- LaYTe2N6 [#38]: DFT (PBEsol) formation energy per atom -0.01 eV per atom